DFT results

With r2SCAN+rVV10, we obtain for CsCu3ZrS4 (C2221) a theoretical density of 4.65 g cm⁻³, an energy relative to the most stable decomposition products of 111 meV per atom and a cohesive energy of 4.47 eV atom⁻¹.
Calculations on monoclinic MgSiO4H2 (Pm) with r2SCAN+rVV10 yield a theoretical density of 3.43 g cm⁻³, an energy relative to the most stable decomposition products of 113 meV per atom and a cohesive energy of 5.09 eV atom⁻¹. In experiments on MgSiO4H2 (phase H, Pnnm), the density is 3.47 g/cm³.